First-principles data

## splitting of AlH(CH3)Cl* into AlHCl* + CH3* on the mixed aluminum/cobalt-terminated CoAl(110) surface
RPBE//rev-vdW-DF2 results
remark: no saddle, as the path falls straight to the products
proposed-path barrier height above the adsorbed initial state: 0.36 eV
E_max(proposed path) − E(gas-phase reactant): -1.60 eV

## dissociation of SiHBr2* into SiBr2* and H* on Si-terminated hexagonal MoSi2(10-11)
rev-vdW-DF2 results
remark: this method missed its lab check; the surface itself rearranges; no saddle, as the path falls straight to the products; the top lies below the separated reactants or products
proposed-path barrier height above the adsorbed initial state: -0.02 eV